antiferrodistortive strontium titanate, Ag(Ti) defect, charge 0, spin 1/2, about C1 symmetry, nucleus: Ti with 6 O at 1.87 to 2.05 Å, 3.96 Å from the atom with the most spin, mean of 2 alike by DD-PBE0 on HSE06 geometries (remark: hardly checked against measurements for such a metal; this charge is never the stable one; some of the distortion may be the host's own) → isotropic ⁴⁷Ti hyperfine coupling a -11.5 MHz, axial ⁴⁷Ti hyperfine coupling b (A∥ = a + 2b) -2.52 MHz
rutile TiO2 (P42/mnm), Ni on Ti's site, charge +2, spin 1, about Cs symmetry, nucleus: Ti with 6 O at 1.81 to 2.20 Å, 2.2 Å from the atom with the most spin by r2SCAN on HSE06 geometries (remark: hardly checked against measurements for such a metal; a lower, rearranged state exists; the ground state is unsure; in a test radical the isotropic part was over 25% off the all-electron value) → isotropic ⁴⁷Ti hyperfine coupling a 3.59 MHz, axial ⁴⁷Ti hyperfine coupling b (A∥ = a + 2b) -0.04 MHz
monoclinic zirconia (#14), Ti(Zr)–Hf(Zr) pair, charge -2, spin 1, about C1 symmetry, nucleus: Ti with 7 O at 2.15 to 2.34 Å, part of the defect and with the most spin by PBEsol on HSE06 geometries (remark: transition-metal guests' couplings missed their lab check; much of the isotropic part may be the PAW potential's error; the orbital term is left out, and may be large) → isotropic ⁴⁷Ti hyperfine coupling a 26.4 MHz
monoclinic hafnium oxide (#14), Ti(Hf)–Sc(Hf) pair, charge 0, spin 1/2, about C1 symmetry, nucleus: Ti with 7 O at 1.82 to 2.36 Å, part of the defect, 4.23 Å from the atom with the most spin by PBEsol on HSE06 geometries (remark: transition-metal guests' couplings missed their lab check; a lower, rearranged state exists) → isotropic ⁴⁷Ti hyperfine coupling a 0.12 MHz, axial ⁴⁷Ti hyperfine coupling b (A∥ = a + 2b) -0.02 MHz